DFT results

Crystal, Symmetry, Case, Functional, Remark, Smallest-magnitude principal value of the ¹²¹Sb hyperfine tensor [MHz], Intermediate-magnitude principal value of the ¹²¹Sb hyperfine tensor [MHz], ¹²¹Sb HFC tensor principal component (largest in magnitude) [MHz]
diamond cubic silicon, Fd-3m, "Sb_Si-Cᵢ complex, charge +2, spin 1/2, about Cs symmetry, nucleus: Sb with 4 Si at 2.57 to 2.68 Å, part of the defect, 3.86 Å from the atom with the most spin", HSE06 hybrid DFT, the isotropic part lacks core polarization, -15.9, -18.2, -18.3